Within HSE06, an O–C defect pair (O_N–C_B) in cubic BN (charge +1, spin 1/2, about C3v symmetry, nucleus: B with 4 N at 1.54 to 1.58 Å, 2.33 Å from the atom with the most spin, mean of 3 alike) (remark: in a test radical the isotropic part was over 25% off the all-electron value) is found to have an isotropic ¹¹B hyperfine coupling a of 25.0 MHz and an axial ¹¹B hyperfine coupling b (A∥ = a + 2b) of 2.47 MHz.